Computed values

AlIn3O6 in Cm, no. 8 was studied in DFT-PBEsol, where its harmonic mean of the directional hole effective masses equals 1.545 m_e.
A sheet of BiSnSbTe4 (in-plane uniaxial ε = +3%, ⊥ shortest lattice translation, other dimensions kept constant) was studied in DFT (LDA), where its harmonic mean of the directional hole effective masses equals 0.397 m_e.
Within GLLB-SC, Mo4Te7S in Cm, no. 8 is found to have a harmonic mean of the directional hole effective masses of 3.275 m_e.
Within DFT (LDA), GeSiO4 in C2, no. 5 (remark: doubtful) is found to have a harmonic mean of the directional hole effective masses of 3.640 m_e.